When ZrNF (1 0 0) [P2_1/c] is calculated with r2SCAN+rVV10, the ionization potential is 5.64 eV.

When Al7As5S3 (0 1 0) [Pmc2_1] is calculated with r2SCAN+rVV10, the ionization potential is 6.07 eV.

We ran r2SCAN+rVV10 on the (0 1 0) surface plane of cadmium beryllium selenide CdBe3Se4 [Pna2_1] and found that its ionization potential is 5.95 eV.

When the (110) surface of MgScInS4 [P4122] is calculated with r2SCAN+rVV10, the ionization potential is 6.36 eV.

We ran r2SCAN+rVV10 on Ge2TeSe (0 0 1) [P2_1/m] and found that its ionization potential is 4.34 eV.

We ran r²SCAN on the (3 1 0) surface plane of magnesium zinc sulfide Mg4ZnS5 [I4/m] and found that its ionization potential is 5.65 eV.

We ran r²SCAN on the (0 0 1) surface plane of barium strontium aluminum nitride BaSr2Al2N4 [Pnna] and found that its ionization potential is 2.04 eV.

We ran r²SCAN on BeGa2SiN4 (1 0 2) [I-42m] and found that its ionization potential is 5.51 eV.

We ran r²SCAN on the (101) surface of Sc2Si2O7 [P43212] and found that its ionization potential is 7.33 eV.

We ran r²SCAN on the (0 1 0) surface plane of calcium lanthanum zirconium oxide CaLa2ZrO6 [P2_1/c] and found that its ionization potential is 5.54 eV.

We ran r²SCAN on Cd2Si2AsP3 (3 0 -1) [C2] and found that its ionization potential is 5.43 eV.

When the (10-10) surface of LiNd3SiS7 [P63] is calculated with r²SCAN (remark: 4f levels left out), the ionization potential is 5.72 eV.

We ran r²SCAN on the (11-1) surface of FeSbO4 [P2/c] and found that its ionization potential is 7.17 eV.

When Ba2AlSbS2 (0 0 1) [Pnma] is calculated with r²SCAN, the ionization potential is 2.95 eV.

When SrCaLaBiO6 (0 1 0) [Pc] is calculated with r²SCAN, the ionization potential is 5.78 eV.

We ran r²SCAN on the (011) surface of La3AgO6 [P2/m] and found that its ionization potential is 5.61 eV.

When the (010) surface of wolframite-type InVO4 [P2/c] is calculated with r2SCAN+rVV10, the ionization potential is 7.34 eV.

When the (1 1 0) surface plane of indium aluminum iodide In2AlI5 [C2/m] is calculated with r²SCAN, the ionization potential is 6.04 eV.

We ran r²SCAN on the (0 1 0) surface plane of titanium tin oxide TiSn7O16 [Immm] and found that its ionization potential is 7.66 eV.

When Al2OTe2 (0001) [P-3m1] is calculated with r2SCAN+rVV10, the ionization potential is 6.07 eV.

We ran r²SCAN on SiO2 (01-12) [R-3c] and found that its ionization potential is 7.38 eV. Measurements on SiO2 (amorphous) find an ionisation energy of 9.4 eV.

When the (110) surface of pre-perovskite PbTiO3 [I4/m] is calculated with r²SCAN, the ionization potential is 5.30 eV. As measured, PbTiO3 (P4mm) has an ionisation energy of 6.9 eV (valence band maximum relative to vacuum).

We ran r²SCAN on triclinic CaGe2O5 (1 1 0) and found that its ionization potential is 6.89 eV.

When the (1 1 2) surface plane of lanthanum protactinium oxide LaPaO4 [I4_1/amd] is calculated with r²SCAN, the ionization potential is 6.30 eV.

We ran r²SCAN on the (110) surface of MnHf2O5 [Cmcm] and found that its ionization potential is 4.81 eV.

We ran r²SCAN on the (0001) surface plane of K-beta-alumina (KAl11O17) and found that its ionization potential is 4.29 eV.

We ran r²SCAN on the (1 0 0) surface plane of magnesium molybdenum oxide MgMo2O7 [Pa-3] and found that its ionization potential is 8.70 eV.

We ran r²SCAN on BaZrGe3O9 (11-20) [P-6c2] and found that its ionization potential is 7.01 eV.

When the (0 1 0) surface plane of cesium cadmium selenide Cs2CdSe2 [Ibam] is calculated with r2SCAN+rVV10, the ionization potential is 3.66 eV.

When Sr2LaMoO5N (1 1 0) [Cmc2_1] is calculated with r²SCAN, the ionization potential is 4.97 eV.

When KSc(CO3)2 (0001) [R-3] is calculated with r²SCAN, the ionization potential is 4.78 eV.

We ran r²SCAN on Cr2B9P13 (11-20) [P3m1] (no spin) and found that its ionization potential is 4.97 eV.